| Crystal | Symmetry | System | Functional | Remark | Segregation energy (on the site nearest the fault plane, negative if bound, from the side of the polar fault on which the guest's energy is lower) [eV] | Segregation energy (on the lowest site near the fault, negative if bound, from the side of the polar fault on which the guest's energy is lower) [eV] |
|---|---|---|---|---|---|---|
| CdTe | F-43m | Sb on Te's site at the coherent twin boundary on (111), a rotation twin, charge -1 | PBEsol on r²SCAN geometries | not checked against measurements | 0.014 | 0.008 |